According to the study of adsorption in HSE06+D4 (starting from r2SCAN's structures), the Al₂CuLiTe₄(100) surface (I4̄) has a CO adsorption energy (HSE06+D4) of -0.69 eV.
At the DFT-r2SCAN level, the ZnCuAgSiTeS₃(011) surface (P1) shows a surface energy per unit area of 0.4 J m⁻².
At the DFT-r2SCAN level, the BiNaTe₂(0001) surface (R3̄m) shows a surface energy per unit area of 0.3 J m⁻².
According to DFT-r2SCAN, Ru₄V₃Si (R3̄m) has an incompressibility of 267 GPa.
According to the study of a defect (r2SCAN+rVV10, against HSE06's band edges), interstitial Co (Coᵢ) in GaHgSbTe (R3m) has a defect formation energy E_f (EF at midgap, most favorable chemical potentials) of 1.99 eV and an interstitial formation energy at mid-gap (elemental reference) of 1.38 eV.
According to DFT-r2SCAN, Pd₄NdAs₂ (P4₂/mnm) has an E_form of -0.8 eV/atom.
At the r2SCAN+rVV10 level, TaNbTe4 (P1) shows a shear modulus of elasticity of 26 GPa and a Young's modulus of 64 GPa.
At the r2SCAN+U level, MoCoCa₂O₆ (C2/m) shows an incompressibility of 153 GPa.
At the an optimally tuned hybrid (PBE-based) level, Be₂Ge₂AsP₃ (C2) shows a tuned short-range exact-exchange mixing parameter of 22.5 % and a spatial spread of the Wannier orbital on which the hybrid functional is tuned of 2.84 Å².
According to the study of a defect (r2SCAN+rVV10, against HSE06's band edges), interstitial Cl (Clᵢ) in CdAg₂GeTe₃Se (Cm) has a defect formation energy E_f (EF at midgap, most favorable chemical potentials) of 1.81 eV and an interstitial formation energy at mid-gap (elemental reference) of 0.19 eV.
According to DFT-r2SCAN, Sc4HfCN4 (R-3m) (remark: the magnetic order is undecided) has a total magnetic moment per atom of 0.0 Bohr magnetons per atom.
At the DFT-r2SCAN level, the MgZn2-type Au₂K(101̄2) surface shows a surface energy per unit area of 0.4 J m⁻².
According to DFT-r2SCAN, TaTl₃Se₂S₂ (Fmm2) has a shear modulus of elasticity of 8 GPa and a Young's modulus of 21 GPa.
According to DFT-r2SCAN, CuLuSrSe₃ (Cmcm) has a total magnetic moment per atom of 0.0 Bohr magnetons per atom.
At the DFT-HSE06 level, SnAg₂Te₂S (Cc) shows a theoretical direct band gap of 0.33 eV and a theoretical energy gap including spin-orbit interaction of 0.22 eV.
At the DFT-HSE06 level, SnBa₂Te₃ (P3̄m1) shows a theoretical direct band gap of 1.95 eV.